DFT results

Sc3Ru2Ir in P4/mmm; DFT (r2SCAN); shortest Sc–Ru bond length 2.75 Å; shortest Sc–Ir bond length 2.79 Å
Mo2O5 in I-4; r2SCAN+U; shortest Mo–O bond length 1.73 Å
SrMg6Ag6 in Immm; DFT (r2SCAN); Ag–Ag nearest-neighbor distance 2.79 Å; shortest Mg–Ag bond length 2.83 Å; Mg–Mg nearest-neighbor distance 2.95 Å; shortest Sr–Mg bond length 3.35 Å
Pu2AsON in P3m1; DFT (r2SCAN); shortest Pu–N bond length 2.27 Å; shortest Pu–O bond length 2.30 Å; shortest Pu–As bond length 2.96 Å
TaPt14Cu in P4/mmm; DFT (r2SCAN); shortest Pt–Cu bond length 2.74 Å; Pt–Pt nearest-neighbor distance 2.74 Å; shortest Ta–Pt bond length 2.74 Å
Sr3HgBr8 in R-3m; r2SCAN+rVV10; shortest Hg–Br bond length 2.86 Å; shortest Sr–Br bond length 3.00 Å
YRu2Zn20 in Fd-3m; DFT (r2SCAN); shortest Ru–Zn bond length 2.49 Å; Zn–Zn nearest-neighbor distance 2.62 Å; shortest Y–Zn bond length 3.04 Å
Y6Pt2Te3S in C2/m; r2SCAN+rVV10; shortest Y–Pt bond length 2.80 Å; shortest Y–S bond length 2.87 Å; shortest Y–Te bond length 3.10 Å
SrIrAl3 in Imma; DFT (r2SCAN); shortest Ir–Al bond length 2.43 Å; shortest Sr–Al bond length 3.37 Å
CsRbTiSe2S in C2/m; r2SCAN+rVV10; shortest Ti–S bond length 2.20 Å; shortest Ti–Se bond length 2.33 Å; shortest Rb–S bond length 3.31 Å; shortest Cs–S bond length 3.56 Å
Sc6Ru5Al in Immm; DFT (r2SCAN); shortest Sc–Ru bond length 2.73 Å; shortest Sc–Al bond length 2.86 Å
Y2Pd2Cu in Immm; DFT (r2SCAN); shortest Pd–Cu bond length 2.61 Å; shortest Y–Pd bond length 2.87 Å
YHfIr in Pnma; DFT (r2SCAN); shortest Hf–Ir bond length 2.61 Å; shortest Y–Ir bond length 2.87 Å
Ca2AuP2 in C2/m; DFT (r2SCAN); P–P nearest-neighbor distance 2.22 Å; shortest Au–P bond length 2.41 Å; shortest Ca–P bond length 2.85 Å
CsK2VBr8 in P2/m; r2SCAN+rVV10; shortest V–Br bond length 2.48 Å; Br–Br nearest-neighbor distance 2.90 Å; shortest K–Br bond length 3.23 Å; shortest Cs–Br bond length 3.76 Å
Ti2V3Ru in P63/mmc; DFT (r2SCAN); V–V nearest-neighbor distance 2.47 Å; shortest V–Ru bond length 2.49 Å; shortest Ti–V bond length 2.84 Å